{"compound": "near-interfacial V_O (F added) in Si4O5N2/Si(001)", "system": "within non-crystalline Si4O5N2, 4.7 Å from interface no. 1", "method": "r²SCAN", "remark": "one site in one model; its depth differs with its charge; not checked against measurements", "F binding energy, E_F at the center of the Si band gap, reference interstitial F 4.7 Å into amorphous Si4O5N2, positive when bound [eV]": 2.06, "E_b,F (positive if bound) w.r.t. interstitial F 4.7 Å into amorphous Si4O5N2 at E_F = E_C(Si) [eV]": 1.68}